## Ti3TaW (No. 12)
r²SCAN results
N(EF) with SOC: 1.20 per eV per atom
E_coh (SOC): 5.79 eV/atom

## CaPt2Au3 (No. 191)
r²SCAN results
N(EF) with SOC: 0.36 per eV per atom

## AuTiS2 (No. 166)
r²SCAN results
N(EF) with SOC: 0.41 per eV per atom

## LuAgSn (No. 189)
r²SCAN results
N(EF) with SOC: 0.13 per eV per atom